Simulation summary

We ran PBEsol+SOC on Mn2As2O7 in C2/m (remark: not the ground state) and found that its magnetic moment is 0.9 μ_B/atom.
We ran PBEsol+D3(BJ) on Sn3S4Se2 in C2/m (remark: doubtful) and found that its effective mass of electrons is 0.36 m0.
When a neutral native barium interstitial (Ba_i) in BaAgAuS2 in C2/m (30-atom cell, from the pure elements) is calculated with r2SCAN+rVV10 (remark: doubtful: it includes the strain energy of another functional's geometry), the ΔEf is 0.1 eV.
We ran DFT-LDA on InGaAlTe4 in I-4 and found that its average volume per atom is 31 Å^3/atom.
We ran DFT (PBEsol) on a neutral selenium-on-sulfur antisite defect (Se_S) (site 2 of 5) in a sheet of Hf2TiS5Se (27-atom cell) and found that its EA is 5.5 eV.
We ran DFT (PBEsol) on In3GaAs4 in Amm2 and found that its formation energy per atom is -0.1 eV per atom.
We ran DFT (PBEsol) on U2Pt2In (100) in P4_2/mnm (7.4 Å film) and found that its E_surf is 1.8 J/m^2.
When neutral hydrogen at an interstitial site (H_i) in ordered IrGa0.75Al0.25 in P4/mmm (32-atom cell, from the pure elements) is calculated with DFT (PBEsol), the ΔEf is 0.9 eV.